compound	space group	theory	remark	energy of mixing from RbH and CsH in the Fm-3m structure [meV/atom]
cubic ordered Cs$_{0.75}$Rb$_{0.25}$H	Pm$\bar{3}$m	PW91	doubtful: it includes the strain energy of another functional's geometry	7.474